Simulation summary

Task: estimate the PBE result for Ba2IrO6Sr [Fm-3m].
Answer: net moment 0.30 μB/atom